Calculated properties

Crystal  Space group  Case  Theory  Remark  Result
loss of one H atom from adsorbed CHNH to the Si/Ti-terminated Ti5Si3(0001) surface, leaving CNH* and H*  -  -  harmonic transition-state theory on r2SCAN+rVV10//rev-vdW-DF2  the same calculation in rev-vdW-DF2 missed its lab check on barriers; run without spin, with rev-vdW-DF2's change with spin added; the program warned about an electronic state; the barrier may be too low, as DFT didn't follow the whole path  log10(kf/s⁻¹) at 200 °C 2.8; log10(kf/s⁻¹) at 300 °C 4.6; log10(kf/s⁻¹) at 400 °C 6.0; lg(k_rev/s⁻¹) at 300 °C, site-normalised, unit coverages -2.1
isolated slab with 16 metal-atom layers built from bulk ferroelectric Pca21 HfO2 in the (011) orientation  -  polar axis c, bare, faces named by its polarization as cut  r2SCAN+rVV10  not checked against measurements  parent bulk phase energy with the monoclinic (P21/c) bulk set to zero 44.8 meV per cation
TiO2:Ce (rutile, 3 Ce_Ti in 8 f.u.)  -  one quasi-random cell, stress-free, space group C2, the ideal rutile cell's axes a ≤ b, single domain at 0 K and fixed strain  PBEsol  the same calculation in r2SCAN+rVV10 missed its lab check; the cell is polar, so this may be a frozen ferroelectric's response; undoped rutile TiO2 comes out much too soft  secant permittivity along c between ±1 MV/cm 58.4; induced polarization along c at 1 MV/cm 5.08 μC cm⁻²; energy storage density at 1 MV/cm along c 2.52 J/cm³
an isolated pair of neutral Rb and Xe atoms  -  lowest electronic state found, classical scattering by the repulsive part of the potential, Rb striking Xe at rest, by laboratory energy  scalar-relativistic r2SCAN  not checked against measurements  nuclear stopping cross section at 165 eV 489 eV Å²; nuclear stopping cross section at 495 eV 852 eV Å²; nuclear stopping cross section at 1651 eV 1490 eV Å²; nuclear stopping cross section at 4953 eV 2340 eV Å²
4H-CSi  -  C-site W, on the 2b site with 4 Si neighbours at a mean 1.88 Å  DD-RSH-CAM  -  zero-phonon line energy E_ZPL for capture of a hole by the defect with charge 0 1.87 eV; Franck–Condon shift for hole capture at charge 0 0.24 eV; mean phonon energy of the q → q + 1 hole-capture transition with q = 0 87 meV; Huang–Rhys factor (lower bound) for hole capture in the 0 charge state 2.8; classical barrier for nonradiative hole capture in charge state 0 2.79 eV; PL peak position for radiative hole capture by the 0 charge state 1.63 eV
cyclo-CH(CH3)CH2CH2CH2CH2 adsorbed on Pt(111)  -  -  optB88-vdW//rev-vdW-DF2  the same calculation in rev-vdW-DF2 missed its lab check on binding energies  harmonic Gibbs free energy of adsorption at 10 Pa and 200 °C 0.31 eV; harmonic Gibbs free energy of adsorption at 10 Pa and 300 °C 0.56 eV; harmonic Gibbs free energy of adsorption at 10 Pa and 400 °C 0.81 eV
tetragonal (P42/nmc) ZrO2 with Al on 12.5% of the cation sites and W on 6.25% of the cation sites  -  stress-free, one quasi-random Zr26Al4W2O64 cell  r2SCAN+rVV10  the tetragonal cell is distorted, and is tetragonal only on average  effective coordination number (ECN) of O 2.9; d_mean(O), bond length 2.064 Å
InLi2Pd  F-43m, No. 216  r2SCAN structure  r2SCAN+SOC + Boltzmann transport with a constant relaxation time  the same calculation in r2SCAN missed its lab check on Hall coefficients for a constant mean free path; the mean Hall coefficient's sign depends on the scattering that is assumed  295 K ordinary Hall coeff. (low field, − for electrons, + for holes) 0.607 ×10⁻¹⁰ m³/C
amorphous In-Ga-Zn oxide (In:Ga:Zn = 2:1:1)  -  Ga atom (bonded to 4 O; 3.97 Å from the defect) at an O vacancy holding one H (charge +1; as H on metal; the missing O was bonded to 2 In and 1 Ga; nearest metals In at 2.1 Å, In at 2.1 Å, Ga at 2.8 Å, Zn at 3.7 Å and Ga at 3.9 Å)  HSE06 on r2SCAN geometries  such values missed their lab check; a learned potential made the glass; includes a lasting rearrangement of the glass  C_Q (e²qQ/h) of ⁷¹Ga 26.9 MHz
fluorite-type CoSi2  -  Co-vacancy-assisted migration of Co-site Ti, path: the lowest for long-range travel  RPBE  not checked against measurements  lowest eigenvalue of the saddle-point elastic dipole tensor relative to the orientation-averaged ground state (positive for lattice expansion) -0.1 eV; ΔP2 (ΔP1 ≤ ΔP2 ≤ ΔP3), principal values of the saddle-point elastic dipole minus the orientation-averaged ground-state dipole, positive = expansive 9.4 eV; highest principal value of the activation elastic dipole tensor (saddle point minus orientation-averaged ground state, positive for expansion) 12.7 eV
the reaction MoO2Cl2* → MoO2Cl* + Cl* on Mo(321) precovered with 10.8 H per nm²  -  1.11 nm² cell  harmonic transition-state theory on r2SCAN+rVV10//rev-vdW-DF2  the same calculation in rev-vdW-DF2 missed its lab check on clean surfaces' barriers; a pose with a barely broken bond is lower; an adsorbed state may be short-lived; it may split as it lands; the layer rearranges into a higher form than its reference, and a lower one may exist; may be too fast, as any rise to the separated fragments isn't counted  log10(kf/s⁻¹) at 200 °C 13.0; log10(kf/s⁻¹) at 300 °C 13.1; log10(kf/s⁻¹) at 400 °C 13.1
wurtzite-type AlN with boron substituted on 12.5% and gadolinium on 12.5% of the cation sites  -  stress-free, one quasi-random Al36B6Gd6N48 cell  r2SCAN  the same calculation in r2SCAN+rVV10 missed its lab check  electromechanical coupling factor kt² 7.6 %